ZnPb₂Br₅Cl (space group Cm, #8) was studied in DFT (r2SCAN), where its calculated band gap equals 3.4 eV.